DFT results

When a Zn atom (bonded to 4 O; 3.53 Å from the defect) at interstitial H (charge -1; as a hydroxyl; nearest metals Zn at 2.3 Å, Zn at 2.3 Å, Zn at 2.5 Å, Zn at 2.5 Å and In at 2.6 Å) in amorphous indium zinc oxide with an atomic In:Zn ratio of 1:5 is calculated with LAK on r2SCAN geometries (remark: such values missed their lab check; a learned potential made the glass; it may ionize in a larger cell; metals trap two of the electrons, and in HSE06 such forms are almost never as stable as charge +1), the quadrupole coupling C_Q of ⁶⁷Zn is 33.8 MHz.
We ran r2SCAN on a Zn atom (bonded to 4 O at 1.96 to 2.12 Å) (the higher in coupling of 2 such) in amorphous Ga-Zn oxide (Ga:Zn = 1:5) (defect-free, quenched sample 4) (remark: such values missed their lab check; a learned potential made the glass) and found that its quadrupole coupling C_Q of ⁶⁷Zn is 38.3 MHz and its field-gradient asymmetry η is 0.24.
When a Zn atom (bonded to 4 O; 3.94 Å from the defect) at interstitial H (charge -1; as a hydroxyl; nearest metals Zn at 2.7 Å, In at 2.7 Å, Zn at 2.8 Å, Zn at 3.1 Å and Zn at 3.1 Å) in amorphous In-Zn oxide (In:Zn = 1:2) is calculated with LAK on r2SCAN geometries (remark: such values missed their lab check; a learned potential made the glass; it may ionize in a larger cell; metals trap two of the electrons, and in HSE06 such forms are almost never as stable as charge +1; includes a lasting rearrangement of the glass), the quadrupole coupling C_Q of ⁶⁷Zn is -13.4 MHz.